DFT results

Task: estimate the B2GP-PLYP-D3(BJ)//ωB97X-D3(BJ) result for the gas-phase dissociative ionization e⁻ + MoCl2(NMe2) → MoCl(NMe2)⁺ + Cl + 2 e⁻ (remark: not checked against measurements).
Answer: thermochemical onset at 0 K 11.23 eV

Q: What does HSE06 + one-dimensional multiphonon theory give for Os on Al's site in α-Al2O3 (R-3c) (net spin 1 μB at charge 0 and 0 μB at charge -1) (remark: such values missed their lab check badly, and real capture can be far faster)?
A: The direct MPE electron capture cross section at 300 K (initial charge 0) is 2.4e-23 cm², the direct MPE electron capture cross section at 150 K (initial charge 0) is 1.6e-23 cm², the direct MPE electron capture cross section at 450 K (initial charge 0) is 7.3e-23 cm², the electron capture coefficient Cn at 300 K by direct multiphonon capture, initial charge state 0 is 4.6e-16 cm³/s and the Eσ for electron capture near 300 K, initial charge state q = 0 is 0.05 eV.

Q: What does a collision-limit estimate on r2SCAN-D4//PBE0-D3(BJ) give for the gas-phase reaction AlBr3(py) → AlBr3 + pyridine (py: pyridine) (remark: not checked against measurements)?
A: The log10(k∞,max/s⁻¹) at 200 °C is 0.1, the log10(k∞,max/s⁻¹) at 300 °C is 3.3 and the log10(k∞,max/s⁻¹) at 400 °C is 5.6.

Q: What does transition-state theory on HSE06-D3(BJ)//r2SCAN+rVV10 give for the reaction Ge (adatom) + Si (top layer) → Ge (top layer) + Si (adatom) (an adatom's exchange into the top layer) on clean strained-Si (001) surface (2×1, +1.5% in-plane strain) (2.44 nm² supercell) (remark: not checked against measurements; a bare dimer is flat rather than buckled in some state; a spin crossing wasn't calculated; its electronic state is in doubt; on this stretched face a flat dimer may be lower)?
A: The log10 k_int (k_int in s⁻¹, from an intermediate) at 400 °C is 2.5, the log10 k_int (k_int in s⁻¹, from an intermediate) at 600 °C is 4.9, the log10 k_int (k_int in s⁻¹, from an intermediate) at 800 °C is 6.4 and the log10 k_int (k_int in s⁻¹, from an intermediate) at 1000 °C is 7.5.

Task: estimate the RPBE result for Ag substituting for Ni at the Σ3 (112)[11̄0] symmetric tilt grain boundary in CsCl-type NiAl (1.24 solute atoms/nm²) (remark: not checked against measurements).
Answer: E_seg at the most stable site vs. the same site type in bulk NiAl (negative if bound) -0.30 eV

Q: What does r2SCAN+rVV10//rev-vdW-DF2 give for solid Ti(C10H18P3)2 (C10H18P3 has SMILES CC(C)(C)c1p[p-]c(C(C)(C)C)p1) (molecular crystal, space group C2221, 2 formula units per primitive cell, an ordered model of a disordered crystal) (remark: the same calculation in rev-vdW-DF2 missed its lab check on differences between like compounds)?
A: The electronic sublimation energy (no vibrational corrections) is 153.8 kJ/mol and the subl. enthalpy (298 K, ΔE_static − 2RT approximation) is 148.9 kJ/mol.

Q: What does DD-PBE0 give for oxygen vacancy in amorphous In–Ga–Zn–O (In:Ga:Zn = 1:3:2) (32 sampled electron trap sites, EF at the CBM) (remark: a learned potential made the glass; not checked against measurements)?
A: The fraction of sites with stable charge state 0 is 100 %.

Q: What does rev-vdW-DF2 give for Al(CH₃CH(CH₂)CH₃)F₂ fragment on the aluminum/Ir-terminated IrAl(110) surface?
A: The shortest Al–Ir bond length between adsorbate and surface is 2.48 Å, the minimum Al(ads)-Al(surf) bond distance is 2.86 Å, the shortest F–Al bond length between adsorbate and surface is 1.90 Å, the d(Al–C) in the adsorbate is 1.96 Å, the largest C-C bond length inside the adsorbate is 1.54 Å and the d(Al–F) in the adsorbate is 1.83 Å.

Q: What does PBE0-D3(BJ)//ωB97X-D3(BJ) give for dissociative electron ionisation of an isolated Al(SiH₃)Cl₂ molecule into AlCl₂⁺, neutral SiH₃ and 2 outgoing electrons (remark: not checked against measurements)?
A: The thermochemical onset at 0 K is 10.85 eV.

Q: What does LAK on r2SCAN geometries give for a Ga atom (neighbours O at 1.81, 1.89 and 1.97 Å; H at 1.53 Å; nearest metal In at 3.09 Å; 1.53 Å from the defect) at interstitial H (charge -1; as H on metal; nearest metals Ga at 1.5 Å, Ga at 3.2 Å and In at 4.0 Å) in a-InGaZnO₄ (low density, 4.75 g/cc) (remark: such values missed their lab check; a learned potential made the glass; usually not the lowest form at this charge)?
A: The nuclear quadrupole coupling constant C_Q of ⁷¹Ga is -37.1 MHz and the asymmetry ηQ of the quadrupole coupling tensor is 0.73.

Task: estimate the rev-vdW-DF2//r2SCAN+rVV10 result for the reaction N-H* + MoO2Cl2 → N-MoO2Cl* + HCl at a full inhibitor layer of benzoic acid (bound by PhCOOH + NH2* → C7H5O2* + NH3; 4.3 per nm²) on NH₂/NH-terminated amorphous Si₃N₄ (4.3 NH₂/nm², 4.3 NH/nm²) (surface cell area 1.16 nm²) (remark: not checked against measurements; its edge-sharing tetrahedra may be unusually reactive; one patch of a glass that a learned potential made; the slab has a lower form).
Answer: overall reaction energy, separated reactants to separated products 1.73 eV

Q: What does PBE0-D3(BJ)//ωB97X-D3(BJ) give for the gas-phase dissociation Si(O)MeF → SiOF + CH3 (remark: not checked against measurements)?
A: The BDE at 0 K is 3.69 eV.